Calculated properties

## moissanite-6H (carborundum), Te dopant on a Si site (site 1 of 3), 1 in 24
LDA results
remark: doubtful
total magnetic moment per cell: 0.002 μB

## 6R-tantalum disulphide, vanadium dopant on a Ta site (site 2 of 2), 1 in 8
HSE12s results
remark: doubtful: the run may have ended in a false, metastable or unconverged electronic or spin state
total magnetic moment per cell: 1.157 μB

## chalcopyrite magnesium germanium diphosphide, Ag dopant on a Mg site, 6.25% Ag
PBEsol results
remark: doubtful: the moment doesn't fit the electron count, so bands are partly filled on this k-mesh
total magnetic moment per cell: 0.746 μB
largest atomic spin magnetic moment: 0.087 μB

## AsCoO4 in Pnc2, no. 30, Sn dopant on an As site, 1 in 4
r2SCAN+rVV10 results
total magnetic moment per cell: 1 μB
largest atomic spin magnetic moment: 0.561 μB

## PbSe2 (lead diselenide) in I4/mcm, no. 140, vanadium dopant on a Pb site, 25% V
LDA results
remark: doubtful
total magnetic moment per cell: 0.000 μB
largest atomic spin magnetic moment: 0.000 μB

## rhodium aluminum chloride RhAlCl6, Pt dopant on a Rh site in a sheet, 1 in 4
r2SCAN+rVV10 results
total magnetic moment per cell: 1 μB
largest atomic spin magnetic moment: 0.538 μB

## Ba2LaRuO6 in R-3, Zn substituting for Ru, 1 in 4
PBEsol+SOC results
remark: not the ground state; doubtful
total magnetic moment per cell: 8 μB

## BiK4Rb2Sb in P-6m2, no. 187, Sr dopant on a Rb site (next to 3 Bi and 6 K), 25% Sr
HSE06 results
remark: doubtful
total magnetic moment per cell: 0.500 μB
largest atomic spin magnetic moment: 0.043 μB

## SSeSnZn, Ga dopant on a Zn site in a sheet, 1 in 9
HSE06 results
remark: doubtful: the k-mesh, or the interpolation on it, may be too coarse
total magnetic moment per cell: 1 μB

## As4Cd2Ge in Pnma, no. 62, Mn dopant on a Cd site, 1 in 8
optB88-vdW results
remark: doubtful: the moment doesn't fit the electron count, so bands are partly filled on this k-mesh
total magnetic moment per cell: 4.892 μB
largest atomic spin magnetic moment: 4.393 μB

## SnGe14Si in R3m, neutral Ge vacancy (site 4 of 14), 48-atom cell
WC results
remark: doubtful
total magnetic moment per cell: 0.001 μB

## Ta2O5 (ditantalum pentoxide) in Cmmm, no. 65, Pd dopant on a Ta site, 25% Pd
DD-r2SCANH results
total magnetic moment per cell: 1 μB
largest atomic spin magnetic moment: 0.333 μB

## MgAl2Se4 in P-42m, As substituting for Se, 1 in 16
r2SCAN+D4 results
total magnetic moment per cell: 1 μB
largest atomic spin magnetic moment: 0.420 μB

## silver gallium aluminum selenide Ag3Ga2AlSe6 in I-4, no. 82, Sn dopant on a Ga site (site 2 of 3), 1 in 4
PBEsol+D3 results
remark: doubtful
total magnetic moment per cell: 0.236 μB
largest atomic spin magnetic moment: 0.042 μB

## bismuth nitride BiN9 in P-1, no. 2, neutral Bi-site vacancy, 40-atom cell
optB88-vdW results
total magnetic moment per cell: 2.984 μB
largest atomic spin magnetic moment: 0.291 μB

## open-framework elemental silicon (Si24), substitutional Na dopant (site 2 of 3), 1 in 36
BEEF-vdW results
total magnetic moment per cell: 1 μB
largest atomic spin magnetic moment: 0.178 μB

## wurtzite CdS in P63mc, Ti substituting for Cd, 12.5% Ti
r²SCAN results
total magnetic moment per cell: 1.969 μB
largest atomic spin magnetic moment: 1.497 μB

## titanium vanadium oxide TiVO4 in Pca2_1, no. 29, Sb dopant on a vanadium site, 1 in 8
r2SCAN+rVV10 results
total magnetic moment per cell: 8 μB
largest atomic spin magnetic moment: 1.481 μB

## strontium titanium tin oxide Sr3Ti2SnO9 in P-3m1, no. 164, Fe dopant on a Ti site, 1 in 4
PBEsol results
remark: doubtful: the moment doesn't fit the electron count, so bands are partly filled on this k-mesh
total magnetic moment per cell: 3.44 μB
largest atomic spin magnetic moment: 2.689 μB

## molybdenum manganese fluoride MoMnF5 in C2/c, no. 15, neutral Mn-site vacancy, 28-atom cell
vdW-DF-C09 results
total magnetic moment per cell: 5 μB
largest atomic spin magnetic moment: 4.523 μB

## In2GaP3 in Pmm2, Ge substituting for P (site 4 of 4), 1 in 12
LDA results
remark: doubtful
total magnetic moment per cell: 0.000 μB
largest atomic spin magnetic moment: 0.000 μB

## FrY2F7 in Cmmm, neutral Y vacancy, 30-atom cell
PBEsol results
total magnetic moment per cell: 3 μB
largest atomic spin magnetic moment: 0.477 μB

## vanadium aluminum oxide VAl4O7 in Cmcm, no. 63, neutral interstitial O, 24-atom cell
mTASK results
total magnetic moment per cell: 4 μB
largest atomic spin magnetic moment: 2.039 μB

## Y-Mn-Co compound YMnCo4 in F-43m, no. 216, neutral Y-site vacancy, 24-atom cell
PBEsol results
remark: doubtful
total magnetic moment per cell: 38.88 μB